Simulation summary

Formula, Symmetry, Functional, Result
ScYCF2, P3m1, r2SCAN shifted to the HSE06 gap, calculated absorption onset relative to the band gap 0.35 eV; direct optical absorption onset E_onset at 10 μm⁻¹ 2.43 eV; optical absorption coefficient for vertical transitions at a wavelength of 589 nm 0.00 per μm; ideal PCE at 0.5 μm absorber thickness (direct transitions only) 13.1 %
Cr2PrSi2C, P4/mmm, DFT-r2SCAN, dNN(Cr–C) 2.00 angstrom; nearest-neighbour Si–Si distance 2.49 angstrom; dNN(Pr–C) 2.76 angstrom